{"compound": "NaCl-type SnSe (001) surface", "system": "film thickness 6.0 Å", "method": "RPBE", "surface energy [J/m2]": 0.06}